First-principles data

compound  space group  case  theory  result
trigonal Mg2HfN2  P-3m1, No. 164  spin-orbit: if heavy  Eliashberg theory (on r2SCAN's linear response, with PBEsol's spin-orbit correction)  superconducting temperature by isotropic Eliashberg theory in r2SCAN, with any correction for spin-orbit coupling 0.0 K; superconducting temperature by anisotropic Eliashberg theory in r2SCAN, with any correction for spin-orbit coupling 0.0 K; electron-phonon coupling λ 0.25; logarithmic mean energy of the phonons that couple 37.2 meV; Sommerfeld coefficient γ in r2SCAN, with any correction for spin-orbit coupling 2.51 mJ/(mol K²); product of λ and the phonons' mean square energy in r2SCAN, with any correction for spin-orbit coupling 557 meV²
monoclinic Rb3Ag  P21/m, No. 11  spin-orbit: if heavy  isotropic Eliashberg theory in r2SCAN  superconducting temperature by isotropic Eliashberg theory in r2SCAN, with any correction for spin-orbit coupling 0.0 K